DFT results

According to HSE06 hybrid DFT, the Y-Ta pair (Y<sub>Hf</sub>–Ta<sub>Hf</sub>) in m-HfO<sub>2</sub> (most stable configuration of each charge state) (remark: not checked against measurements) has a (0/+1) level relative to the valence band maximum of 0.30 eV, a shift per unit pressure of the (+1/0) defect level measured from the valence band edge, E<sub>T</sub> − E<sub>V</sub> of -2 meV/GPa and a ∂(E<sub>CBM</sub> − ε(+1/0))/∂P of 2 meV/GPa.